Simulation summary

| formula | system | functional | remark | result |
|---|---|---|---|---|
| perfect crystal of fcc Cu | (113) planes pulled apart along their normal at 0 K, in-plane lattice constrained, no shear, smallest repeat cell with slip ruled out, positive for tension | r²SCAN | - | normal stress (at 0% strain) 0.1 GPa; normal stress (at 3% strain) 6.0 GPa; normal stress (at 6% strain) 10.7 GPa; normal stress (at 9% strain) 14.6 GPa; normal stress (at 12% strain) 17.5 GPa; normal stress (at 15% strain) 19.8 GPa |
| B solute occupying an interstice in the Σ9 (114)/[1-10] symmetric tilt GB of bcc Mo | 36-site bicrystal, 4.5 Å wide at its narrowest, GBs every 14 Å, one B atom per 0.21 nm² of GB, strained along the GB normal at 0 K with lateral lattice constants fixed, ε = 0 at the pristine bicrystal length, positive = tensile | r²SCAN | not fully relaxed | normal stress (at 22.5% strain) 26.2 GPa; normal stress (at 24% strain) 27.5 GPa |